crystal  space group  system  functional  remark  result
FeCo4Pt  P6/mmm  strained +3% in shear between [0001] and [11-20]  r²SCAN  -  spin polarisation near the Fermi level -65.05 %; largest spin moment on one atom 3.068 μB; energy relative to the unstrained cell 0.364 meV/atom; shear stress 0.115 GPa
Y2Pt4PbGa  P312  -  r²SCAN  -  energy of formation -1.01 eV per atom
ZrSiS4  I41/amd  at a pressure of 2 GPa  HSE  -  lattice constant a 8.223 Å; lattice constant c 7.304 Å; density 3.329 g/cm³; mean distance to the nearest neighbour 2.190 Å; shortest distance from S to its first shell of neighbours 2.100 Å; longest distance from S to its first shell of neighbours 2.100 Å
BaSrRhH5  Imm2  -  GGA-PBEsol  -  calculated smallest direct gap 0.698 eV
RbKZnTe  F-43m  -  GGA-PBEsol  -  bulk modulus 16 GPa
MnFe2  Fmmm  +1.6% (001) biaxial strain, out-of-plane dimension fixed  r²SCAN  -  calculated band gap 0.00 eV
ScAgHfS4  Imma  uniaxially strained by -1% along [010]  PET-OMAD-S (machine-learned potential)  -  volume 21.0 Å³ per atom
cubic perovskite TlNiF3  -  -  GGA-PBEsol  not the ground state  energy of formation -1.64 eV per atom
MgZrF6  P4/mmm  P4/mmm order with 67% unlike pairs  MACE-MPA-0 (machine-learned potential)  -  volume 17.0 Å³ per atom
TiRhCu2  I4/mmm  uniaxially strained by -3% along [100]  BLYP  -  density of states within about 0.2 eV of the Fermi level 0.474 states/eV per atom; mean Fermi velocity 3.507 10⁵ m/s; energy relative to the unstrained cell 3.501 meV/atom; uniaxial stress, positive in tension -2.553 GPa
MnFe4Co2Pd  I4/mmm  -  MACE-MPA-0 (machine-learned potential)  -  volume 12.3 Å³ per atom
TiCoGe  P-62m  -  GGA-PBEsol  -  net moment 0.04 μB per atom
scandium digermanide  Cmcm  strained +3.38% in shear between [100] and [001]  GGA-PBEsol  -  density of states within about 0.2 eV of the Fermi level 0.383 states/eV per atom; energy relative to the unstrained cell 6.138 meV/atom; shear stress 3.235 GPa
CaPb3Ge2O8  C2  uniaxially strained by +0.5% along [010]  HSE  -  calculated band gap 4.02 eV
Tl3PoF  Pm-3m  -  r²SCAN  -  shear modulus (Hill average) 13.09 GPa; Young's modulus (Hill average) 34.36 GPa; elastic constant C11 57.26 GPa; elastic constant C12 17.05 GPa; elastic constant C44 9.76 GPa; Poisson's ratio (Hill average) 0.312
Ta2MoPt  P4/mmm  -  GGA-PBEsol  -  calculated band gap 0.00 eV